Relaxed structures from a DFT study of a C dangling bond (backed by three Si) near the interface of SiO2 on the polar faces of 4H-SiC (model 2)

They can include metastable forms and reference structures, such as a clean host or a free molecule. Learned potentials proposed many of the starting structures, and made any amorphous part.

A reaction's end (C91H9O62Si119, net moment 1 μB), relaxed in HSE06:
281
Lattice="11.0972 0 0 -0.4268 11.089 0 -0.5752 0.4311 25.8088" pbc="T T T"
C 1.586 0.624 0.674
C 9.678 1.315 0.667
C 3.684 2.874 0.717
C 5.813 5.073 0.711
C 2.787 5.805 0.738
C 7.065 10.174 0.678
C 4.116 10.983 0.693
C 6.68 2.065 0.782
C 0.696 3.564 0.819
C 8.81 4.26 0.75
C -0.193 6.508 0.791
C 7.95 7.25 0.791
C 4.958 7.996 0.774
C 1.964 8.73 0.795
C 10.071 9.464 0.808
Si 3.262 1.137 1.342
Si 0.28 1.823 1.349
Si 5.397 3.316 1.333
Si 3.68 9.23 1.331
Si 0.698 9.988 1.325
Si 8.793 10.699 1.317
Si 6.247 0.352 1.361
Si 8.391 2.54 1.356
Si 2.397 4.075 1.392
Si 10.5 4.778 1.417
Si 7.538 5.523 1.361
Si 4.506 6.29 1.361
Si 1.52 7.021 1.401
Si 9.642 7.747 1.402
Si 6.658 8.462 1.382
C 6.242 0.35 3.248
C 3.26 1.111 3.236
C 0.268 1.828 3.243
C 8.386 2.562 3.247
C 5.394 3.327 3.231
C 3.681 9.248 3.234
C 0.692 9.986 3.232
C 8.782 10.708 3.222
C 2.401 4.061 3.272
C 10.506 4.789 3.29
C 7.522 5.523 3.254
C 4.523 6.273 3.252
C 1.539 7.016 3.278
C 9.653 7.747 3.281
C 6.667 8.486 3.266
Si 1.551 0.607 3.872
Si 9.658 1.334 3.868
Si 6.671 2.084 3.862
Si 3.688 2.833 3.877
Si 0.693 3.555 3.891
Si 8.797 4.287 3.886
Si 5.81 5.043 3.874
Si 2.822 5.784 3.892
Si -0.164 6.52 3.9
Si 7.946 7.251 3.885
Si 4.952 8.003 3.868
Si 1.968 8.755 3.866
Si 10.082 9.485 3.861
Si 7.091 10.212 3.874
Si 4.106 10.963 3.869
C 6.664 2.091 5.75
C 10.086 9.485 5.748
C 1.549 0.611 5.762
C 9.662 1.344 5.753
C 3.683 2.827 5.767
C 0.694 3.559 5.776
C 8.798 4.291 5.767
C 5.809 5.037 5.758
C 2.822 5.777 5.769
C -0.156 6.518 5.776
C 7.949 7.25 5.763
C 4.95 7.998 5.751
C 1.968 8.748 5.753
C 7.095 10.221 5.753
C 4.102 10.964 5.754
Si 10.938 0.115 6.394
Si 7.952 0.867 6.373
Si 4.963 1.596 6.396
Si 1.976 2.332 6.405
Si 10.083 3.065 6.402
Si 7.09 3.811 6.399
Si 4.105 4.552 6.404
Si 1.12 5.286 6.411
Si 9.237 6.014 6.387
Si 6.234 6.761 6.377
Si 3.237 7.505 6.378
Si 0.264 8.249 6.391
Si 8.381 8.985 6.369
Si 5.381 9.726 6.37
Si 2.398 10.468 6.394
C 8.382 8.985 8.248
C 7.954 0.882 8.253
C 4.965 1.598 8.293
C 1.976 2.333 8.301
C 10.086 3.069 8.299
C 7.09 3.817 8.298
C 4.103 4.554 8.301
C 1.123 5.285 8.308
C 9.251 6.005 8.265
C 6.237 6.759 8.26
C 3.224 7.499 8.256
C 0.263 8.246 8.286
C 5.38 9.723 8.251
C 2.396 10.468 8.289
C -0.59 11.204 8.29
Si 7.971 7.238 8.833
Si 4.928 7.984 8.84
Si 7.101 10.243 8.823
Si 1.541 0.61 8.921
Si 9.656 1.349 8.919
Si 6.674 2.093 8.921
Si 3.684 2.829 8.927
Si 0.695 3.563 8.933
Si 8.803 4.297 8.923
Si 5.808 5.047 8.925
Si 2.824 5.787 8.934
Si -0.155 6.52 8.924
Si 1.969 8.739 8.908
Si 10.078 9.474 8.905
Si 4.111 10.954 8.9
C 7.981 7.229 10.677
C 4.918 7.971 10.689
C 7.106 10.25 10.665
C 1.537 0.612 10.813
C 9.654 1.346 10.818
C 6.68 2.089 10.822
C 3.684 2.83 10.817
C 0.693 3.569 10.826
C 8.798 4.301 10.82
C 5.804 5.044 10.828
C 2.823 5.793 10.841
C -0.153 6.527 10.824
C 1.978 8.744 10.796
C 10.08 9.47 10.796
C 4.118 10.951 10.786
Si 6.667 8.485 11.098
Si 6.268 0.342 11.399
Si 3.258 1.094 11.417
Si 7.518 5.56 11.415
Si 9.634 7.743 11.421
Si 3.704 9.213 11.403
Si 0.697 9.965 11.43
Si 8.782 10.694 11.401
Si 0.256 1.85 11.466
Si 8.387 2.576 11.48
Si 5.394 3.308 11.468
Si 2.402 4.063 11.466
Si 10.503 4.802 11.451
Si 4.532 6.288 11.47
Si 1.552 7.042 11.477
C 6.663 8.475 12.82
C 6.298 0.31 13.305
C 3.268 1.079 13.297
C 10.49 4.817 13.34
C 7.501 5.595 13.31
C 3.753 9.206 13.305
C 0.7 9.963 13.323
C 8.761 10.659 13.296
C 0.242 1.861 13.387
C 8.4 2.579 13.418
C 5.402 3.284 13.389
C 2.407 4.067 13.365
C 1.55 7.083 13.396
C 9.601 7.743 13.352
C 4.542 6.299 13.451
Si 7.771 7.427 13.837
Si 7.041 9.968 13.818
Si 4.161 10.941 13.837
Si 1.542 0.612 13.908
Si 5.202 8.065 13.858
Si 10.07 9.456 13.873
Si 9.646 1.26 13.999
Si 6.7 2.019 13.98
Si 3.67 2.791 13.95
Si 0.676 3.607 13.991
Si 8.773 4.369 13.96
Si 5.835 5.038 13.953
Si 2.796 5.811 14.03
Si -0.184 6.546 13.955
Si 2.049 8.829 14.009
C 6.678 8.501 15.131
H 1.514 0.608 15.375
O 9.981 9.44 15.505
O 4.26 10.879 15.464
O 9.723 0.912 15.627
O 6.77 1.88 15.608
O 3.588 2.662 15.574
O 0.683 3.875 15.632
O 8.61 4.53 15.598
O 6.007 5.038 15.586
O -0.057 6.416 15.591
O 2.237 9.218 15.643
O 2.496 5.757 15.67
H 6.694 8.514 16.215
Si 1.005 5.366 16.253
Si 7.312 4.827 16.53
Si 3.185 10.257 16.497
Si 9.601 10.638 16.494
Si 3.576 2.017 17.045
O 2.931 0.51 17.141
Si 6.595 2.118 17.195
O 8.338 10.224 17.441
O 7.038 3.618 17.539
O 7.515 6.08 17.502
O -0.247 10.82 17.495
O 5.071 1.891 17.617
O 4.044 9.53 17.644
O 0.838 5.473 17.851
O 2.791 3.063 17.999
O 7.514 1.231 18.143
O 5.808 7.733 18.472
Si 7.932 11.114 18.742
O 0.774 1.814 18.907
Si 6.918 6.645 18.884
Si 4.505 8.59 18.85
Si 0.171 0.366 18.972
O 3.301 7.566 19.093
Si 1.961 2.767 19.354
Si 0.571 5.401 19.449
O 9.731 0.479 19.462
O 8.133 7.438 19.558
O 6.358 5.514 19.928
O 10.136 5.746 19.87
O -0.49 8.329 19.944
O 7.073 10.403 19.896
O 1.134 3.995 19.969
O 0.651 10.627 20.026
O 4.77 9.373 20.245
O 3.805 5.267 20.313
O 1.43 6.44 20.331
Si 9.517 7.188 20.307
O 5.352 0.836 20.371
O 2.965 2.124 20.435
Si 3.006 6.663 20.381
Si 5.716 10.579 20.752
Si 5.247 4.866 20.922
Si 0.18 9.414 20.951
Si 4.397 1.884 21.128
O 5.257 3.26 21.095
O 3.484 7.41 21.724
O 9.161 7.405 21.88
O 1.382 8.861 21.852
O 10.107 9.857 21.983
O 6.044 10.617 22.342
O 5.38 5.45 22.433
O 4.067 1.231 22.576
Si 2.695 8.433 22.672
Si 9.314 8.725 22.809
O 3.542 9.737 23.095
O 7.974 9.356 23.405
Si 7.002 10.625 23.644
Si 3.131 11.21 23.621
O 8.167 0.969 23.779
O 1.514 11.147 23.788
Si 5.492 4.724 23.866
O 7 4.204 23.984
O -0.411 1.223 24.062
O 4.574 3.393 24.063
O 2.711 4.963 24.085
O 2.431 7.649 24.058
O 10.191 8.27 24.088
O 1.89 2.531 24.154
O 9.329 3.376 24.221
O 8.95 6.002 24.236
O 0.446 6.024 24.261
Si 1.095 1.178 24.616
Si 9.281 1.806 24.605
Si 3.067 3.493 24.681
Si 8.369 4.58 24.719
Si 1.986 6.242 24.711
H -0.079 10.171 24.749
Si 10.243 6.812 24.774
O 4.145 0.53 25.074
O 5.22 5.779 25.083
O 6.258 10.378 25.062
H 6.098 2.449 25.499
H 0.118 4.02 25.534
H 7.361 7.707 25.504
H 4.417 8.415 25.489
H 1.392 9.121 25.511
H 9.465 9.831 25.526

A reaction's end (C91H7O62Si119, net moment 1 μB), relaxed in HSE06:
279
Lattice="11.0972 0 0 -0.4268 11.089 0 -0.5752 0.4311 25.8088" pbc="T T T"
C 1.587 0.621 0.684
C 9.68 1.32 0.663
C 3.685 2.869 0.712
C 8.817 4.258 0.743
C 5.816 5.07 0.706
C 2.79 5.802 0.732
C 7.067 10.173 0.664
C 4.118 10.982 0.689
C 6.683 2.064 0.778
C 0.701 3.56 0.815
C -0.184 6.5 0.794
C 7.954 7.249 0.778
C 4.963 7.994 0.766
C 1.965 8.732 0.779
C 10.1 9.469 0.926
Si 3.266 1.135 1.344
Si 5.399 3.314 1.329
Si 3.683 9.228 1.319
Si 0.723 9.99 1.338
Si 8.793 10.704 1.29
Si 6.25 0.351 1.357
Si 0.282 1.822 1.351
Si 8.393 2.541 1.352
Si 2.401 4.074 1.388
Si 10.506 4.774 1.415
Si 7.543 5.521 1.352
Si 4.51 6.287 1.355
Si 1.525 7.023 1.395
Si 9.649 7.737 1.385
Si 6.664 8.461 1.373
C 6.245 0.349 3.243
C 3.264 1.112 3.236
C 0.271 1.827 3.243
C 8.388 2.562 3.243
C 5.396 3.326 3.227
C 7.525 5.521 3.246
C 4.527 6.271 3.247
C 3.684 9.247 3.225
C 0.704 9.986 3.244
C 8.783 10.708 3.214
C 2.404 4.06 3.268
C 10.51 4.786 3.287
C 1.544 7.017 3.273
C 9.655 7.743 3.276
C 6.67 8.484 3.258
Si 10.084 9.483 3.849
Si 1.556 0.611 3.875
Si 9.66 1.335 3.863
Si 6.673 2.083 3.858
Si 3.692 2.833 3.875
Si 0.696 3.554 3.889
Si 8.8 4.287 3.882
Si 5.814 5.042 3.868
Si 2.826 5.783 3.887
Si -0.159 6.518 3.895
Si 7.949 7.25 3.878
Si 4.956 8.002 3.861
Si 1.977 8.751 3.867
Si 7.093 10.21 3.867
Si 4.109 10.961 3.865
C 9.665 1.343 5.748
C 6.667 2.091 5.746
C 4.953 7.997 5.745
C 10.089 9.485 5.74
C 7.099 10.221 5.747
C 1.553 0.613 5.763
C 3.687 2.827 5.765
C 0.698 3.559 5.774
C 8.801 4.291 5.763
C 5.812 5.037 5.753
C 2.826 5.777 5.766
C -0.152 6.518 5.771
C 7.952 7.25 5.757
C 1.973 8.747 5.752
C 4.106 10.964 5.75
Si 10.94 0.114 6.39
Si 7.954 0.866 6.369
Si 4.966 1.596 6.393
Si 1.98 2.333 6.404
Si 10.086 3.066 6.399
Si 7.093 3.811 6.396
Si 4.109 4.553 6.401
Si 1.124 5.286 6.408
Si 9.24 6.014 6.382
Si 6.238 6.761 6.373
Si 3.241 7.505 6.376
Si 0.266 8.249 6.386
Si 8.384 8.985 6.364
Si 5.384 9.726 6.366
Si 2.401 10.468 6.392
C 7.957 0.883 8.249
C 8.384 8.986 8.243
C 5.383 9.724 8.247
C 4.968 1.598 8.29
C 1.979 2.335 8.3
C 10.089 3.07 8.295
C 7.093 3.818 8.294
C 4.106 4.555 8.298
C 1.126 5.287 8.305
C 9.254 6.006 8.26
C 6.239 6.76 8.256
C 3.228 7.5 8.253
C 0.266 8.247 8.282
C 2.399 10.469 8.287
C -0.588 11.205 8.287
Si 7.974 7.239 8.829
Si 4.931 7.984 8.837
Si 7.104 10.244 8.82
Si 1.543 0.61 8.919
Si 9.658 1.35 8.916
Si 6.677 2.094 8.919
Si 3.687 2.83 8.925
Si 0.697 3.564 8.931
Si 8.806 4.298 8.92
Si 5.81 5.048 8.923
Si 2.827 5.788 8.932
Si -0.153 6.522 8.92
Si 1.972 8.74 8.905
Si 10.081 9.475 8.901
Si 4.114 10.955 8.898
C 7.983 7.231 10.673
C 4.921 7.973 10.687
C 7.109 10.252 10.662
C 1.539 0.614 10.811
C 9.657 1.348 10.815
C 6.682 2.091 10.82
C 3.687 2.832 10.816
C 0.695 3.57 10.824
C 8.8 4.303 10.816
C 5.806 5.046 10.826
C 2.825 5.794 10.839
C -0.151 6.529 10.82
C 1.981 8.746 10.793
C 10.082 9.472 10.793
C 4.121 10.952 10.784
Si 6.669 8.487 11.095
Si 6.27 0.344 11.397
Si 3.26 1.096 11.415
Si 10.505 4.804 11.448
Si 7.52 5.562 11.412
Si 9.636 7.745 11.417
Si 3.706 9.215 11.4
Si 0.698 9.967 11.428
Si 8.784 10.696 11.398
Si 0.258 1.852 11.464
Si 8.389 2.578 11.478
Si 5.396 3.311 11.468
Si 2.404 4.065 11.465
Si 4.534 6.29 11.468
Si 1.554 7.044 11.474
C 6.665 8.478 12.817
C 6.3 0.313 13.303
C 3.27 1.082 13.295
C 10.492 4.82 13.336
C 7.504 5.598 13.307
C 9.603 7.746 13.347
C 3.755 9.208 13.302
C 0.702 9.965 13.322
C 8.763 10.662 13.293
C 0.243 1.863 13.386
C 8.402 2.582 13.418
C 5.404 3.289 13.391
C 2.408 4.069 13.365
C 4.544 6.302 13.45
C 1.552 7.085 13.393
Si 7.774 7.43 13.833
Si 7.043 9.971 13.815
Si 4.163 10.943 13.835
Si 1.544 0.614 13.907
Si -0.183 6.549 13.95
Si 5.203 8.067 13.856
Si 10.071 9.458 13.872
Si 9.648 1.262 13.998
Si 6.702 2.022 13.979
Si 3.671 2.793 13.951
Si 0.677 3.61 13.989
Si 8.775 4.373 13.959
Si 5.839 5.044 13.956
Si 2.796 5.813 14.03
Si 2.051 8.831 14.007
C 6.68 8.503 15.128
H 1.517 0.61 15.374
O 9.976 9.441 15.504
O 4.263 10.88 15.462
O 9.724 0.913 15.626
O 6.769 1.883 15.607
O 3.587 2.66 15.574
O 0.68 3.88 15.63
O 8.613 4.539 15.598
O 6.017 5.061 15.59
O -0.06 6.422 15.585
O 2.241 9.218 15.641
O 2.492 5.76 15.669
H 6.697 8.517 16.212
Si 0.999 5.371 16.251
Si 7.32 4.84 16.535
Si 3.191 10.254 16.496
Si 9.596 10.639 16.494
Si 3.574 2.016 17.046
O 2.936 0.506 17.142
Si 6.593 2.126 17.193
O 8.328 10.23 17.439
O 7.034 3.627 17.535
O 7.539 6.081 17.524
O -0.253 10.814 17.498
O 5.069 1.897 17.617
O 4.054 9.524 17.639
O 0.819 5.482 17.848
O 2.78 3.06 17.995
O 7.517 1.245 18.143
O 5.82 7.725 18.475
Si 7.924 11.119 18.742
Si 4.513 8.581 18.845
O 0.751 1.819 18.894
Si 6.92 6.632 18.905
Si 0.164 0.364 18.973
O 3.313 7.55 19.076
Si 1.939 2.772 19.344
Si 0.558 5.412 19.447
O 9.724 0.469 19.467
O 8.111 7.422 19.627
O 6.339 5.487 19.922
O 10.131 5.764 19.891
O 7.053 10.418 19.892
O 1.115 4.002 19.959
O -0.51 8.353 19.953
O 0.652 10.637 20.03
O 4.768 9.362 20.243
O 3.788 5.254 20.316
O 1.427 6.451 20.319
Si 9.517 7.202 20.348
O 5.306 0.823 20.38
O 2.93 2.125 20.432
Si 3.005 6.658 20.369
Si 5.697 10.581 20.752
Si 5.23 4.846 20.922
Si 0.179 9.427 20.961
Si 4.352 1.87 21.138
O 5.223 3.242 21.111
O 3.488 7.409 21.71
O 1.382 8.852 21.849
O 9.211 7.435 21.929
O 10.13 9.889 22.011
O 6.028 10.633 22.341
O 5.377 5.439 22.43
O 3.987 1.216 22.578
Si 2.698 8.423 22.665
Si 9.339 8.769 22.854
O 3.532 9.733 23.094
O 7.967 9.376 23.392
Si 6.993 10.637 23.639
Si 3.09 11.189 23.638
O 8.153 0.986 23.779
Si 5.499 4.715 23.862
O 1.478 11.07 23.875
O 7.012 4.207 23.981
O -0.419 1.164 24.094
O 1.898 2.497 24.146
O 4.574 3.387 24.057
O 2.684 4.939 24.082
O 2.46 7.633 24.05
O 9.347 3.371 24.215
O 8.963 6.009 24.238
O 0.446 6.061 24.245
O 10.183 8.333 24.162
Si 1.09 1.165 24.634
Si 9.282 1.8 24.605
Si 3.066 3.476 24.675
Si 8.386 4.581 24.711
Si 1.988 6.238 24.704
Si 10.245 6.843 24.777
O 4.139 0.535 25.07
O 5.214 5.769 25.077
O 6.241 10.386 25.053
H 6.101 2.446 25.494
H 0.12 4.017 25.53
H 7.362 7.704 25.491
H 4.42 8.411 25.482
H 1.357 9.146 25.495
